Within PBEsol, the (111) surface of AuSn2 [Fm-3m] (7.7 Å film) is found to have an E_surf of 0.45 J m⁻².